Calculated properties

HLE17 predicts that V2WTaSe8 (space group Imm2, orthorhombic) (spins ferromagnetic) has a DOS near EF (about ±0.4 eV) of 0.393 states/eV per atom, an electron spin polarization in an energy window around EF of 27.14 % and a maximum local spin moment of 1.691 μ_B.

r²SCANh predicts that C6F15P (space group R-3, rhombohedral) (at 1.5 GPa) has a calculated minimum direct band gap of 6.052 eV.

rev-vdW-DF2+U gives Cs2CrClBr5 (space group I4mm) (-1.2% biaxial strain in the (001) plane) a DOS near EF (about ±0.2 eV) of 1.116 states/eV per atom, an electron spin polarization in an energy window around EF of 18.04 % and a maximum local spin moment of 3.124 μ_B.

Experiment gives SnSe (phase not stated) a Debye temperature of 210 K (80 K). rev-vdW-DF2 gives rock-salt SnSe (space group Fm-3m) (started as Pmmn) a Debye characteristic temperature from elastic data of 247.2 K.

PBEsol gives PtBa4 (space group Pm-3m, cubic) (-0.75% biaxial strain in the (001) plane) a DOS near EF (about ±0.2 eV) of 0.756 states/eV per atom, an elastic strain energy of 0.737 meV/atom and a mean biaxial stress (tension positive) of -0.334 GPa.

r²SCAN gives AlNiIrNb (space group P4_2/mmc, tetragonal) a R at 589 nm of 49.31 %, a refractive index at 589 nm of 3.453, an extinction coefficient at 589 nm of 2.724, a refractive index at 193 nm of 1.596 and an extinction coefficient at 193 nm of 2.435.

r²SCAN+D3(BJ) predicts that Sb4Te3 (space group R-3m, rhombohedral) (+2.4% uniaxial strain along [0001]) has an elastic strain energy of 1.301 meV/atom and a uniaxial stress (+ tensile, − compressive) of 0.540 GPa.

DD-r²SCANH predicts that InSiO3 (space group P-31m) has a calculated band-gap energy of 4.44 eV.